First-principles data

UNI, neutral v_N in a sheet, relative to the pure elements, supercell of 24 atoms | PET-OMat-S (machine-learned potential) | formation energy E_f: 3.87 eV
Ba2ScTiO6 [Fm-3m], neutral v_O, relative to the pure elements, supercell of 30 atoms | MACE-MPA-0 (machine-learned potential) | formation energy E_f: 0.03 eV
Pd14AuBi [P4/mmm], neutral Bi-on-Pd antisite (site 5 of 5), 32-atom cell, from the pure elements | PET-OMat-S (machine-learned potential) | formation energy E_f: -0.69 eV
Ca3Pd7Ag2 [C2/m], neutral v_Ag, relative to the pure elements, supercell of 36 atoms | AM05 (remark: doubtful: it includes the strain energy of another functional's geometry) | formation energy E_f: 1.16 eV
LiGaI4 [I-4], neutral v_Ga, relative to the pure elements, supercell of 48 atoms | PET-OMat-S (machine-learned potential) | formation energy E_f: 3.52 eV
Ir3Al4 [R-3m], neutral Al_Ir (11-fold site), 28-atom simulation cell, Al-rich chemical potentials | r2SCAN | formation energy E_f: -1.17 eV
Na2SnF6 [P4_2/mnm], neutral Na_i, relative to the pure elements, supercell of 36 atoms | SevenNet-0 (machine-learned potential) | formation energy E_f: -1.95 eV
La8SiBi5 [I-4], neutral v_Bi (site 1 of 2), relative to the pure elements, supercell of 28 atoms | PBEsol | formation energy E_f: 3.26 eV
AgHgPS4 [Pc], neutral v_P, relative to the pure elements, supercell of 28 atoms | MACE-MPA-0 (machine-learned potential) | formation energy E_f: 2.22 eV
TiTaCN [R3m], neutral C vacancy, 28-atom cell, from the pure elements | vdW-DF-cx (remark: doubtful: it includes the strain energy of another functional's geometry) | formation energy E_f: 1.59 eV
IrPd2Te6 [P-31m], neutral Te vacancy, 27-atom cell, from the pure elements | vdW-DF-cx (remark: doubtful: it includes the strain energy of another functional's geometry) | formation energy E_f: 2.26 eV
PtZn3 [Pm-3m], neutral H_i, 32-atom simulation cell, Pt-rich chemical potentials | PBEsol | formation energy E_f: 0.68 eV
ZrTaW14 [Cmmm], neutral v_W (site 2 of 6), relative to the pure elements, supercell of 32 atoms | PBEsol | formation energy E_f: 4.24 eV
CoNiZnGe [F-43m], neutral Ge_Co, relative to the pure elements, supercell of 32 atoms | r²SCAN+rVV10 (remark: doubtful: it includes the strain energy of another functional's geometry) | formation energy E_f: 2.53 eV
InAl5N5P [Cm], neutral v_N (site 2 of 5), relative to the pure elements, supercell of 36 atoms | PET-OMat-S (machine-learned potential) | formation energy E_f: 4.01 eV
Ti2MnIr2NiAl2 [P-4m2], neutral Mn_Ir (site 2 of 2), relative to the pure elements, supercell of 32 atoms | LDA (remark: doubtful: it includes the strain energy of another functional's geometry) | formation energy E_f: 1.89 eV
Ga3Al5P5As3 [Cm], neutral v_P (site 4 of 5), relative to the pure elements, supercell of 32 atoms | PBEsol | formation energy E_f: 3.88 eV
Mg9In2Al [P4/mmm], neutral N_i, relative to the pure elements, supercell of 48 atoms | HSE06 (remark: doubtful: it includes the strain energy of another functional's geometry) | formation energy E_f: -0.47 eV
MnAu2Al [P6_3/mmc], neutral Al_Mn, relative to the pure elements, supercell of 32 atoms | WC (remark: doubtful: it includes the strain energy of another functional's geometry) | formation energy E_f: -0.67 eV
Ga3BP4 [Amm2], neutral B_i, relative to the pure elements, supercell of 32 atoms | LDA (remark: doubtful: it includes the strain energy of another functional's geometry) | formation energy E_f: 1.37 eV
Zr5TaSi4 [P4/m], neutral Si vacancy, 30-atom cell, from the pure elements | HSE06 (remark: doubtful: it includes the strain energy of another functional's geometry) | formation energy E_f: 3.90 eV
MgYHgTl [F-43m], neutral Mg vacancy, 32-atom cell, from the pure elements | MACE-MPA-0+D3(BJ) (machine-learned potential) | formation energy E_f: 1.24 eV
MnPd5 [Amm2], neutral v_Pd (site 1 of 3), 36-atom simulation cell, Pd-rich chemical potentials | PBEsol | formation energy E_f: 1.29 eV
Al4CN2O [I-42m], neutral N_C, relative to the pure elements, supercell of 40 atoms | PBEsol | formation energy E_f: -1.84 eV